Calculated properties

crystal	space group	case	method	remark	result
O-deficient orthorhombic Pca2_1 HfO₂ with uncompensated vacancies on 3.12% of the O sites	-	(001) film at 0% biaxial strain, Hf32O62 cell	r2SCAN+rVV10	-	density 10.558 g cm⁻³; effective frequency of the polar phonons 315 cm⁻¹
tetragonal ZrO₂ in P42/nmc with La at 6.25% and Ce at 3.12% of the cation sites and O vacancies at 1.56% of the O sites for charge neutrality	-	stress-free, one quasi-random Zr29La2CeO63 cell	r2SCAN+rVV10	-	density 6.141 g cm⁻³; effective frequency of the polar phonons 220 cm⁻¹
NiSi2	Fm-3m	randomly placed Ni atoms on Si sites, 12.1 per 100 lattice sites, or 18% of the Si sites	DFT-PBEsol	-	density 5.49 g cm⁻³; ΔV/V_0 vs. the defect-free crystal with equal site count (uncertainty ≥ 0.5 percentage points) -2.7 %
monoclinic (P21/c) Hf0.5Zr0.5O2 with Gd on 6.25% of the cation sites and compensating vacancies on 1.56% of the O sites	-	clamped to the polar phase's (001) plane at -2% biaxial strain, in its own lowest orientation, one quasi-random Hf15Zr15Gd2O63 cell	r2SCAN+rVV10	-	density 8.151 g cm⁻³; effective frequency of the polar phonons 360 cm⁻¹
cubic AlMo₃	Pm3̄n	randomly placed Mo vacancies, 12.0 per 100 lattice sites, or 16% of the Mo sites	DFT-PBEsol	-	density 7.85 g cm⁻³; ΔV/V_0 vs. the defect-free crystal with equal site count (uncertainty ≥ 0.5 percentage points) -3.8 %
P21/c ZrO₂ with 6.25% of the cations replaced by Ti	-	clamped to the polar phase's (111) plane at -2% biaxial strain, in its own lowest orientation, one quasi-random Zr30Ti2O64 cell	r2SCAN+rVV10	the monoclinic phase is strongly distorted	density 5.792 g cm⁻³; effective frequency of the polar phonons 318 cm⁻¹
polar orthorhombic (Pca21) Hf0.5Zr0.5O2 with Er on 6.25% of the cation sites and compensating vacancies on 1.56% of the O sites	-	(001) film at 0% biaxial strain, one quasi-random Hf15Zr15Er2O63 cell	r2SCAN+rVV10	-	density 8.264 g cm⁻³; effective frequency of the polar phonons 304 cm⁻¹
Si-substituted Pca2₁ ZrO₂, 6.25% of cation sites	-	stress-free, one quasi-random Zr30Si2O64 cell	r2SCAN+rVV10	-	density 5.844 g cm⁻³; effective frequency of the polar phonons 292 cm⁻¹
solid Mo(C4H6)(C5H5)(allyl) (C4H6 has SMILES C=CC=C)	-	molecular crystal, space group P21/c, 4 formula units per primitive cell	rev-vdW-DF2	-	density 1.715 g cm⁻³; unit-cell length along the unique axis 7.377 Å
Hf₀.₅Zr₀.₅O₂:La,Ta (12.5 and 12.5 cat%, respectively) in the monoclinic P21/c phase	-	stress-free, one quasi-random Hf12Zr12La4Ta4O64 cell	r2SCAN+rVV10	-	density 8.093 g cm⁻³; effective frequency of the polar phonons 317 cm⁻¹
Tb-doped tetragonal (P42/nmc) ZrO₂ with Tb on 6.25% of cation sites and compensating vacancies on 1.56% of O sites	-	stress-free, one quasi-random Zr30Tb2O63 cell	r2SCAN+rVV10	-	density 6.243 g cm⁻³; effective frequency of the polar phonons 225 cm⁻¹
monoclinic (P21/c) Hf0.5Zr0.5O2	-	clamped to the polar phase's (001) plane at +2% biaxial strain, in its own lowest orientation, one quasi-random Hf16Zr16O64 cell	r2SCAN+rVV10	-	density 7.952 g cm⁻³; effective frequency of the polar phonons 349 cm⁻¹
Ir	Fm-3m	randomly placed Si atoms on Ir sites, 2.9 per 100 lattice sites	DFT-PBEsol	-	density 22.2 g cm⁻³; ΔV/V_0 vs. the defect-free crystal with equal site count (uncertainty ≥ 0.5 percentage points) -0.4 %
solid Al(C7H9N)Cl3 (C7H9N has SMILES Cc1cncc(C)c1)	-	molecular crystal, space group P-1, 2 formula units per primitive cell, hypothetical packing copied from the Ga analogue	rev-vdW-DF2	-	density 1.498 g cm⁻³; lowest zone-center optical phonon frequency 24 cm⁻¹
ZrO₂:Al,W (6.25 and 3.12 cat%, respectively) in the monoclinic P21/c phase	-	stress-free, one quasi-random Zr29Al2WO64 cell	r2SCAN+rVV10	-	density 5.843 g cm⁻³; effective frequency of the polar phonons 347 cm⁻¹
wurtzite GaN with 33.3% In on the cation sublattice	-	(0001) film at +3% biaxial strain, one quasi-random Ga32In16N48 cell	r2SCAN+rVV10	-	density 6.262 g cm⁻³; effective polar phonon frequency (⊥ c) 476 cm⁻¹; effective polar-mode frequency along the c-axis 467 cm⁻¹
Mg-doped tetragonal (P42/nmc) ZrO₂ with Mg on 3.12% of cation sites and compensating vacancies on 1.56% of O sites	-	clamped to the polar phase's (001) plane at 0% biaxial strain, in its own lowest orientation, one quasi-random Zr31MgO63 cell	r2SCAN+rVV10	-	density 5.931 g cm⁻³; effective frequency of the polar phonons 198 cm⁻¹
wurtzite BeO with Mg on 50% of the cation sites	-	stress-free, one quasi-random Be24Mg24O48 cell	r2SCAN+rVV10	-	density 2.988 g cm⁻³; effective polar phonon frequency (⊥ c) 527 cm⁻¹; effective polar-mode frequency along the c-axis 445 cm⁻¹
tetragonal WSi₂	I4/mmm	randomly placed C atoms on Si sites, 5.8 per 100 lattice sites, or 9% of the Si sites	DFT-PBEsol	many defects may have changed form on relaxing; some light atoms bonded to each other	density 10.0 g cm⁻³; ΔV/V_0 vs. the defect-free crystal with equal site count (uncertainty ≥ 0.5 percentage points) -1.8 %
polar orthorhombic ZrO₂ doped with 3.12% Ca (cation-site basis) with both compensating (1.56%) and uncompensated (1.56%) vacancies on the O sites	-	stress-free, one quasi-random Zr31CaO62 cell	r2SCAN+rVV10	-	density 5.895 g cm⁻³; effective frequency of the polar phonons 301 cm⁻¹
Hf₀.₅Zr₀.₅O₂ (polar orthorhombic Pca2₁) doped with Y on 6.25% of the cation sublattice and charge-balanced by vacancies on 1.56% of O sites	-	(111) film at +1% biaxial strain, one quasi-random Hf15Zr15Y2O63 cell	r2SCAN+rVV10	-	density 7.927 g cm⁻³; effective frequency of the polar phonons 292 cm⁻¹
solid W(C5H4tBu)2O	-	molecular crystal, space group C2/c, 2 formula units per primitive cell, hypothetical packing copied from the Mo analogue	rev-vdW-DF2	-	density 1.817 g cm⁻³; unit-cell length along the unique axis 6.299 Å
tetragonal (P42/nmc) ZrO2 with Ca on 3.12% of the cation sites and compensating vacancies on 1.56% of the O sites	-	clamped to the polar phase's (001) plane at -1% biaxial strain, in its own lowest orientation, one quasi-random Zr31CaO63 cell	r2SCAN+rVV10	-	density 6.018 g cm⁻³; effective frequency of the polar phonons 224 cm⁻¹
amorphous Ta₃₆Si₁₄N₅₀ (a-Ta₃₆Si₁₄N₅₀)	-	without spin	RPBE on rescaled r2SCAN cells	not checked against measurements; a learned potential made the glass	density 9.91 g cm⁻³
HfO₂:Sr (3.12 cat%) in the monoclinic P21/c phase with compensating V_O on 1.56% of sites	-	clamped to the polar phase's (111) plane at -2% biaxial strain, in its own lowest orientation, one quasi-random Hf31SrO63 cell	r2SCAN+rVV10	the monoclinic phase is strongly distorted	density 10.037 g cm⁻³; effective frequency of the polar phonons 292 cm⁻¹
t-phase (P42/nmc) Hf₀.₅Zr₀.₅O₂ with Al dopants on 6.25% of cation sites and both compensating (1.56%) and uncompensated (1.56%) vacancies on the O sublattice	-	stress-free, one quasi-random Hf15Zr15Al2O62 cell	r2SCAN+rVV10	-	density 8.031 g cm⁻³
polar orthorhombic (Pca21) Hf0.5Zr0.5O2 with Sc on 6.25% of the cation sites and W on 3.12% of the cation sites	-	stress-free, one quasi-random Zr15Hf14Sc2WO64 cell	r2SCAN+rVV10	-	density 8.033 g cm⁻³; effective frequency of the polar phonons 307 cm⁻¹
tetragonal (P42/nmc) HfO2 with Be on 3.12% of the cation sites and compensating vacancies on 1.56% of the O sites	-	clamped to the polar phase's (111) plane at +2% biaxial strain, in its own lowest orientation, one quasi-random Hf31BeO63 cell	r2SCAN+rVV10	the tetragonal cell is distorted, and is tetragonal only on average	density 10.184 g cm⁻³; effective frequency of the polar phonons 257 cm⁻¹
orthorhombic TiAl₂	Cmmm	randomly placed Ti vacancies, 6.2 per 100 lattice sites, or 19% of the Ti sites	DFT-PBEsol	-	density 3.35 g cm⁻³; ΔV/V_0 vs. the defect-free crystal with equal site count (uncertainty ≥ 0.5 percentage points) -1.3 %
Hf₀.₅Zr₀.₅O₂, tetragonal, S.G. P42/nmc, 6.25% of cation sites occupied by Si	-	clamped to the polar phase's (001) plane at -1% biaxial strain, in its own lowest orientation, one quasi-random Hf15Zr15Si2O64 cell	r2SCAN+rVV10	the tetragonal cell is distorted, and is tetragonal only on average	density 8.059 g cm⁻³; effective frequency of the polar phonons 263 cm⁻¹
wurtzite AlN with 16.7% Lu on the cation sublattice	-	(0001) film at 0% biaxial strain, one quasi-random Al40Lu8N48 cell	r2SCAN+rVV10	-	density 4.850 g cm⁻³; effective polar phonon frequency (⊥ c) 626 cm⁻¹; effective polar-mode frequency along the c-axis 544 cm⁻¹
HfO₂ (polar orthorhombic Pca2₁) doped with Al on 6.25% of the cation sublattice and charge-balanced by vacancies on 1.56% of O sites	-	(001) film at -2% biaxial strain, one quasi-random Hf30Al2O63 cell	r2SCAN+rVV10	-	density 10.429 g cm⁻³; effective frequency of the polar phonons 308 cm⁻¹